Computed values

r2SCAN+rVV10 run on YZrTe3 (No. 11) finished: per-atom electron population of the occupied Y(4d) states = 1.9, per-atom electron population of the occupied Zr(4d) states = 3.0, centre of gravity of the occupied Zr 4d states with respect to the Fermi energy = -2.71 eV, per-atom electron population of the occupied Te(5s) states = 1.7, centre of gravity of the occupied Te 5s states with respect to the Fermi energy = -11.61 eV, per-atom electron population of the occupied Te(5p) states = 4.5
r²SCAN run on Ti2WSi2 (No. 127) finished: spectral position of the reflectivity minimum = 460 nm, reflectance at the dip = 47 %
HSE06 run on Rb2Sr2NpO6 (No. 12) finished: calculated smallest valence-to-conduction band separation at the same k-point = 4.34 eV
r²SCAN run on tricopper silicide (Cu3Si) (No. 65) finished: NN Cu–Cu separation = 2.52 angstrom, NN Cu–Si separation = 2.52 angstrom
r²SCAN run on Ca2Ni3CuGa4 (P-4m2) finished: unscreened free-carrier plasma energy ħω_p = 4.93 eV, minimum unscreened plasma energy over polarizations = 3.90 eV, lowest plasmon excitation energy = 13.09 eV, −ε1/ε2 at 633 nm = 0.57, absorptance averaged over the solar spectrum in the opaque limit = 30 %, light transmittance τv of a 10 nm layer = 31 %
HSE06 run on Li3LaU2Se6 (No. 12) finished: calculated smallest valence-to-conduction band separation at the same k-point = 0.79 eV
r2SCAN+U run on Fe2Ta2O7 (No. 12) finished: electron effective mass mn* (density of states) = 2.6 m0, effective DOS Nc (T = 300 K) = 1e+20 per cm³, E(next same-spin CB) − E(lowest CB) = 0.17 eV, hole effective mass = 15 m0, mh* (DOS) = 13 m0, NV (300 K) = 1.2e+21 per cm³
r²SCAN run on Mg4In3 (No. 71) finished: ΔEf = -0.12 eV/atom
r²SCAN run on Sc5GeBi2 (No. 62) finished: mean atoms-in-molecules (AIM) charge on Sc = 1.25 e, mean atoms-in-molecules (AIM) charge on Ge = -2.42 e, mean atoms-in-molecules (AIM) charge on Bi = -1.91 e
r²SCAN run on Ba2YV3O11 (P21/c) finished: mean atoms-in-molecules (AIM) charge on Ba = 1.68 e, mean atoms-in-molecules (AIM) charge on Y = 2.31 e, mean atoms-in-molecules (AIM) charge on V = 2.23 e, mean atoms-in-molecules (AIM) charge on O = -1.13 e
HSE06 run on La2CoRhO6 (P21/c) finished: calculated E_gap = 1.08 eV
r2SCAN+rVV10 run on arsenic monoselenide (AsSe) (No. 164) finished: As-4s N(EF) per eV per As atom = 0.001, As-4p N(EF) per eV per As atom = 0.013, Se-4p N(EF) per eV per Se atom = 0.004